We ran scalar-relativistic r²SCAN on an isolated pair of neutral H and Na atoms (lowest electronic state found, relative to the separate atoms) (remark: not checked against measurements) and found that its interaction energy (0.6 Å apart) is 21.10 eV, its interaction energy (0.7 Å apart) is 14.33 eV, its interaction energy (0.8 Å apart) is 9.870 eV, its interaction energy (0.9 Å apart) is 6.601 eV, its interaction energy (1 Å apart) is 4.125 eV and its interaction energy (1.1 Å apart) is 2.263 eV.

When a free pair of neutral titanium and iridium atoms (lowest electronic state found, relative to the separate atoms) is calculated with scalar-relativistic r²SCAN (remark: not checked against measurements; r2SCAN's free Ti atom has a configuration that isn't the lowest in CCSD(T); lacks spin-orbit coupling, which matters here), the interaction energy (1 Å apart) is 131.9 eV, the interaction energy (1.1 Å apart) is 77.29 eV, the interaction energy (1.2 Å apart) is 43.96 eV, the interaction energy (1.3 Å apart) is 23.49 eV, the interaction energy (1.4 Å apart) is 10.89 eV and the interaction energy (1.5 Å apart) is 3.366 eV.

When an isolated pair of neutral V and La atoms (lowest electronic state found, relative to the separate atoms) is calculated with scalar-relativistic Hartree-Fock (remark: not checked against measurements), the interaction energy (0.7 Å apart) is 638.3 eV, the interaction energy (0.8 Å apart) is 403.1 eV, the interaction energy (0.9 Å apart) is 259.6 eV, the interaction energy (1 Å apart) is 164.3 eV, the interaction energy (1.1 Å apart) is 107.3 eV and the interaction energy (1.2 Å apart) is 71.62 eV.

We ran scalar-relativistic ωB97M-V on a free pair of neutral silicon and antimony atoms (lowest electronic state found, relative to the separate atoms) (remark: not checked against measurements) and found that its interaction energy (0.25 Å apart) is 7651.6 eV, its interaction energy (0.3 Å apart) is 5103.1 eV, its interaction energy (0.35 Å apart) is 3542.4 eV, its interaction energy (0.45 Å apart) is 1803.2 eV, its interaction energy (0.5 Å apart) is 1336.0 eV and its interaction energy (0.6 Å apart) is 788.6 eV.

When an isolated pair of neutral Xe and Re atoms (lowest electronic state found, relative to the separate atoms) is calculated with scalar-relativistic LDA (remark: not checked against measurements; lacks spin-orbit coupling, which matters here), the interaction energy (3.25 Å apart) is -0.057 eV, the interaction energy (3.5 Å apart) is -0.090 eV and the interaction energy (3.75 Å apart) is -0.093 eV.

When an isolated pair of neutral Al and Ni atoms (lowest electronic state found, relative to the separate atoms) is calculated with scalar-relativistic PBE0 (remark: not checked against measurements), the interaction energy (0.2 Å apart) is 6962.5 eV, the interaction energy (0.25 Å apart) is 4439.3 eV, the interaction energy (0.3 Å apart) is 2899.7 eV, the interaction energy (0.35 Å apart) is 1955.3 eV, the interaction energy (0.4 Å apart) is 1364.8 eV and the interaction energy (0.45 Å apart) is 978.4 eV.

We ran scalar-relativistic Hartree-Fock on a free pair of neutral selenium and cadmium atoms (lowest electronic state found, relative to the separate atoms) (remark: not checked against measurements) and found that its interaction energy (1.3 Å apart) is 48.15 eV, its interaction energy (1.4 Å apart) is 31.67 eV, its interaction energy (1.5 Å apart) is 20.90 eV, its interaction energy (1.6 Å apart) is 13.73 eV, its interaction energy (1.8 Å apart) is 5.675 eV and its interaction energy (2 Å apart) is 2.144 eV.

We ran scalar-relativistic r²SCAN on an isolated pair of neutral W and Hg atoms (lowest electronic state found, relative to the separate atoms) (remark: not checked against measurements) and found that its interaction energy (0.45 Å apart) is 7790.0 eV, its interaction energy (0.5 Å apart) is 5446.3 eV, its interaction energy (0.6 Å apart) is 2785.0 eV, its interaction energy (0.7 Å apart) is 1541.4 eV, its interaction energy (0.8 Å apart) is 891.4 eV and its interaction energy (0.9 Å apart) is 532.9 eV.

We ran scalar-relativistic Hartree-Fock on an isolated neutral Ne–Ne atom pair (lowest electronic state found, relative to the separate atoms) (remark: the same calculation in r2SCAN missed its lab check on noble gases' repulsion below 80 eV) and found that its interaction energy (1.4 Å apart) is 6.151 eV, its interaction energy (1.5 Å apart) is 3.881 eV, its interaction energy (1.6 Å apart) is 2.451 eV, its interaction energy (1.8 Å apart) is 0.979 eV, its interaction energy (2 Å apart) is 0.391 eV and its interaction energy (2.2 Å apart) is 0.156 eV.

When an isolated pair of neutral O and Ar atoms (lowest electronic state found, relative to the separate atoms) is calculated with scalar-relativistic MP2 (remark: not checked against measurements), the interaction energy (0.8 Å apart) is 73.75 eV, the interaction energy (0.9 Å apart) is 41.40 eV, the interaction energy (1 Å apart) is 23.36 eV, the interaction energy (1.1 Å apart) is 13.30 eV, the interaction energy (1.2 Å apart) is 7.721 eV and the interaction energy (1.3 Å apart) is 4.676 eV.

When a free pair of neutral technetium and indium atoms (lowest electronic state found, relative to the separate atoms) is calculated with scalar-relativistic Hartree-Fock (remark: not checked against measurements), the interaction energy (1.4 Å apart) is 50.14 eV, the interaction energy (1.5 Å apart) is 34.73 eV, the interaction energy (1.6 Å apart) is 23.40 eV, the interaction energy (1.8 Å apart) is 10.64 eV, the interaction energy (2 Å apart) is 4.787 eV and the interaction energy (2.2 Å apart) is 2.125 eV.

We ran scalar-relativistic MP2 on a free pair of neutral fluorine and cadmium atoms (lowest electronic state found, relative to the separate atoms) (remark: not checked against measurements) and found that its interaction energy (1.1 Å apart) is 41.03 eV, its interaction energy (1.2 Å apart) is 24.09 eV, its interaction energy (1.3 Å apart) is 13.30 eV, its interaction energy (1.4 Å apart) is 6.544 eV, its interaction energy (1.5 Å apart) is 2.394 eV and its interaction energy (1.6 Å apart) is -0.083 eV.

We ran scalar-relativistic Hartree-Fock on a free pair of neutral manganese and indium atoms (lowest electronic state found, relative to the separate atoms) (remark: not checked against measurements) and found that its interaction energy (0.3 Å apart) is 7884.5 eV, its interaction energy (0.35 Å apart) is 5309.4 eV, its interaction energy (0.4 Å apart) is 3708.7 eV, its interaction energy (0.45 Å apart) is 2680.3 eV, its interaction energy (0.5 Å apart) is 1979.4 eV and its interaction energy (0.6 Å apart) is 1063.8 eV.

When a free pair of neutral aluminum and manganese atoms (lowest electronic state found, relative to the separate atoms) is calculated with scalar-relativistic r²SCAN (remark: not checked against measurements), the interaction energy (1 Å apart) is 60.70 eV, the interaction energy (1.1 Å apart) is 38.26 eV, the interaction energy (1.2 Å apart) is 24.59 eV, the interaction energy (1.3 Å apart) is 15.77 eV, the interaction energy (1.4 Å apart) is 10.17 eV and the interaction energy (1.5 Å apart) is 6.473 eV.

We ran scalar-relativistic PBE0 on an isolated pair of neutral P and Cl atoms (lowest electronic state found, relative to the separate atoms) (remark: not checked against measurements) and found that its interaction energy (1.6 Å apart) is -0.218 eV and its interaction energy (1.8 Å apart) is -2.912 eV.

When a free pair of neutral helium and copper atoms (lowest electronic state found, relative to the separate atoms) is calculated with scalar-relativistic LDA (remark: not checked against measurements), the interaction energy (0.6 Å apart) is 69.41 eV, the interaction energy (0.7 Å apart) is 40.52 eV, the interaction energy (0.8 Å apart) is 23.63 eV, the interaction energy (0.9 Å apart) is 13.65 eV, the interaction energy (1 Å apart) is 7.811 eV and the interaction energy (1.1 Å apart) is 4.441 eV.

When a free pair of neutral tin and tungsten atoms (lowest electronic state found, relative to the separate atoms) is calculated with scalar-relativistic r²SCAN (remark: not checked against measurements; lacks spin-orbit coupling, which matters here), the interaction energy (1.8 Å apart) is 8.084 eV, the interaction energy (2 Å apart) is 1.866 eV, the interaction energy (2.2 Å apart) is -0.672 eV and the interaction energy (2.4 Å apart) is -1.877 eV.

We ran scalar-relativistic CCSD(T) on a free pair of neutral barium and rhenium atoms (lowest electronic state found, relative to the separate atoms) (remark: not checked against measurements; lacks spin-orbit coupling, which matters here) and found that its interaction energy (1.2 Å apart) is 134.5 eV, its interaction energy (1.3 Å apart) is 87.09 eV, its interaction energy (1.4 Å apart) is 56.24 eV, its interaction energy (1.5 Å apart) is 35.75 eV, its interaction energy (1.6 Å apart) is 22.41 eV and its interaction energy (1.8 Å apart) is 8.247 eV.

When a free pair of neutral selenium and xenon atoms (lowest electronic state found, relative to the separate atoms) is calculated with scalar-relativistic LDA (remark: not checked against measurements), the interaction energy (0.3 Å apart) is 10710.5 eV, the interaction energy (0.35 Å apart) is 7291.1 eV, the interaction energy (0.4 Å apart) is 5071.9 eV, the interaction energy (0.45 Å apart) is 3576.0 eV, the interaction energy (0.5 Å apart) is 2610.0 eV and the interaction energy (0.6 Å apart) is 1495.9 eV.

When a free pair of neutral lithium and rhodium atoms (lowest electronic state found, relative to the separate atoms) is calculated with scalar-relativistic ωB97M-V (remark: not checked against measurements), the interaction energy (0.8 Å apart) is 59.07 eV, the interaction energy (0.9 Å apart) is 35.32 eV, the interaction energy (1 Å apart) is 20.88 eV, the interaction energy (1.1 Å apart) is 12.22 eV, the interaction energy (1.2 Å apart) is 7.088 eV and the interaction energy (1.3 Å apart) is 4.064 eV.

We ran scalar-relativistic CCSD(T) on a free pair of neutral zinc and yttrium atoms (lowest electronic state found, relative to the separate atoms) (remark: not checked against measurements) and found that its interaction energy (1.5 Å apart) is 18.05 eV, its interaction energy (1.6 Å apart) is 12.77 eV, its interaction energy (2 Å apart) is 3.414 eV, its interaction energy (2.2 Å apart) is 1.769 eV, its interaction energy (2.6 Å apart) is 0.247 eV and its interaction energy (2.8 Å apart) is -0.008 eV.

When a free pair of neutral germanium and cesium atoms (lowest electronic state found, relative to the separate atoms) is calculated with scalar-relativistic ωB97M-V (remark: not checked against measurements), the interaction energy (0.7 Å apart) is 846.2 eV, the interaction energy (0.8 Å apart) is 514.4 eV, the interaction energy (0.9 Å apart) is 318.6 eV, the interaction energy (1 Å apart) is 205.0 eV, the interaction energy (1.1 Å apart) is 136.8 eV and the interaction energy (1.2 Å apart) is 93.51 eV.

When a free pair of neutral aluminum and molybdenum atoms (lowest electronic state found, relative to the separate atoms) is calculated with scalar-relativistic CCSD(T) (remark: not checked against measurements), the interaction energy (1.3 Å apart) is 28.02 eV, the interaction energy (1.4 Å apart) is 18.04 eV, the interaction energy (1.5 Å apart) is 11.57 eV, the interaction energy (1.6 Å apart) is 7.335 eV, the interaction energy (1.8 Å apart) is 2.732 eV and the interaction energy (2 Å apart) is 0.637 eV.

We ran scalar-relativistic ωB97M-V on an isolated pair of neutral He and Ca atoms (lowest electronic state found, relative to the separate atoms) (remark: not checked against measurements) and found that its interaction energy (2 Å apart) is 0.796 eV, its interaction energy (2.2 Å apart) is 0.562 eV, its interaction energy (2.4 Å apart) is 0.409 eV, its interaction energy (2.6 Å apart) is 0.294 eV, its interaction energy (2.8 Å apart) is 0.206 eV and its interaction energy (3 Å apart) is 0.140 eV.